DFT results

1. Si-terminated C54 TiSi2(111) with a flat, clean surface, cut with its top layer 0.28 Å above the next (Si) layer, primitive surface cell, with a the shortest axis and c the longest: r2SCAN meta-GGA (remark: not checked against measurements) interband share of electron reflection 0.44
2. bare CsCl-type OsAl(110) with an atomically flat surface, primitive surface cell: r2SCAN meta-GGA (remark: not checked against measurements; the bare face reconstructs in a wider cell) interband share of electron reflection 0.30
3. clean, flat fcc Cu(211) surface, primitive surface cell: r2SCAN meta-GGA (remark: not checked against measurements) interband share of electron reflection 0.00
4. clean, flat fcc Rh(110) surface, primitive surface cell: r2SCAN meta-GGA (remark: not checked against measurements) interband share of electron reflection 0.25